We ran DFT-r2SCAN on the YMnAl (2 1 1) surface (Imma, orthorhombic) and found that its work function is 3.68 eV.